We ran r2SCAN on In2Ir2Mg in Immm, orthorhombic and found that its bulk resistivity times mean free path along the axis where the product is largest is 22.7 ×10⁻¹⁶ Ω m². When Tb3Os in Pnma is calculated with r2SCAN, the average volume per atom is 26.7 A^3/atom. We ran r2SCAN on Ag3NaF4 in Pmmn, orthorhombic and found that its Na–F nearest-neighbor distance is 2.18 angstrom and its Ag–F nearest-neighbor distance is 2.33 angstrom. We ran r2SCAN on Al2Ga4Zn in P21/m, monoclinic and found that its DOS(E_F) is 0.35 per eV per atom. When PbCs6S4 in P63mc, hexagonal is calculated with r2SCAN+rVV10, the ab-plane effective electron mass is 10 mₑ and the electron effective mass along c is 1.2 mₑ. We ran r2SCAN on Rh4WLi3 in I4/mmm, tetragonal and found that its hyperbolic bandwidth is 0.00 eV and its mean imaginary part of the interband dielectric function from 800 to 2500 nm is 51. We ran r2SCAN+rVV10 on MgGaBi in Pnma and found that its n(Ga 4s) per atom summed over filled states is 1.8, its gallium 4s band centre (filled states only, Fermi level at zero) is -5.25 eV, its n(Ga 4p) per atom summed over filled states is 1.8, its n(Bi 6s) per atom summed over filled states is 1.7, its bismuth 6s band centre (filled states only, Fermi level at zero) is -11.28 eV and its n(Bi 6p) per atom summed over filled states is 3.9. We ran r2SCAN+rVV10 on BiRb3Se3 in P213, cubic and found that its conduction-band effective mass is 2.80 mₑ. We ran r2SCAN shifted to the HSE06 gap on Sr2ZnInO5 in Cmc21 and found that its static index of refraction (electronic only) is 2.17, its ion-clamped dielectric constant is 4.72, its refractive index at 589 nm is 2.46, its Δn(λ → ∞) is 0.456, its refractive-index anisotropy at 589 nm is 0.791 and its direct optical absorption onset E_onset at 1 μm⁻¹ is 1.70 eV. When Ca2MgIr2 in Immm is calculated with r2SCAN, the plasma energy is 4.12 eV, the rms band velocity at the Fermi level is 5.18 ×10⁵ m/s, the ρ_0λ product is 16.6 ×10⁻¹⁶ Ω m², the smallest principal plasma frequency is 2.78 eV, the maximum plasma frequency is 5.58 eV and the electrical resistivity times electron mean free path (ρ·λ) for transport along the best axis is 9.99 ×10⁻¹⁶ Ω m². When Rh6Cr5Ge in Immm, orthorhombic is calculated with r2SCAN, the n(Ge 4p) per atom summed over filled states is 2.8 and the germanium 4p band centre (filled states only, Fermi level at zero) is -4.47 eV. We ran r2SCAN on Y4Au2Zn in R-3m and found that its DOS at E_F with SOC is 0.56 per eV per atom. We ran r2SCAN on GaLa2Ge2 in C2/m, monoclinic and found that its bulk resistivity times mean free path along the axis where the product is largest is 74.7 ×10⁻¹⁶ Ω m². When GaSc2CaO in P4/mmm, tetragonal is calculated with r2SCAN, the Sc quadrupolar coupling constant C_Q (absolute value) is 17.9 MHz, the highest nuclear quadrupole resonance frequency of scandium is 3.54 MHz, the electric field gradient V_zz at Ga is 1.84 ×10²¹ V/m², the gallium electric field gradient (EFG) asymmetry parameter is 0.00, the Ga quadrupolar coupling constant C_Q (absolute value) is 7.61 MHz and the highest nuclear quadrupole resonance frequency of gallium is 3.80 MHz. We ran r2SCAN on U2N3 in Ia-3, cubic and found that its magnetic moment per atom is 0.60 μB/atom. We ran r2SCAN+rVV10 shifted to the HSE06 gap on SmPrK2S4 in P2/m, monoclinic and found that its static index of refraction (electronic only) is 2.17, its ion-clamped dielectric constant is 4.73, its refractive index at 589 nm is 2.29, its Δn(λ → ∞) is 0.119, its refractive-index anisotropy at 589 nm is 0.151 and its Abbe number is 14.